Calculated properties

When Cs3AlGa2Bi3H3 [R3] is calculated with DFT (LDA) (remark: doubtful: the gap is so narrow that the bands may be inverted), the hole effective mass (harmonic mean over directions) is 0.042 mₑ.
When NdCo2B2 [I4/mmm] is calculated with rMS-RPBEl, the calculated E_g is 0.00 eV.
We ran HISS on the Ni3Cu(010) surface [C2/m] (4.9 Å thick layer) (remark: doubtful) and found that its electron work function is 4.27 eV.
We ran rev-vdW-DF2 on the TaRh2(010) surface [Cmmm] (11.9 Å thick layer) and found that its DOS within ~0.2 eV of E_F is 0.594 states/eV per atom.
We ran mBEEF on neutral I on the Pb site (8-fold site) in Pb4F7I [Cmcm] (24-site supercell) (remark: doubtful: the cell's symmetry or starting geometry may have kept it from a lower structure) and found that its total spin moment per cell is 3 Bohr magnetons and its largest local magnetic moment (spin contribution) is 1.628 Bohr magnetons.
We ran DFT (PBEsol) on a film, in (10-10) orientation, of Sc3Ru2NiSn3 (≈13-Å-thick layer with the outermost Sc substituted by Hf, indices in the ordered crystal's lattice basis) and found that its DOS within ~0.2 eV of E_F is 0.640 states/eV per atom.
We ran PET-OMat-S+D3(BJ) (machine-learned potential) on a neutral Te monovacancy (next to 3 Cd and 1 Hg) in ordered Cd0.6Hg0.4Te [Cm] (30-atom host supercell, chemical potentials taken from the elemental phases) and found that its formation enthalpy is 1.67 eV.
We ran DFT (PBEsol) on the (100) surface of CoIn5 [I4/mcm] (10.4 Å film) and found that its electron work function is 4.05 eV.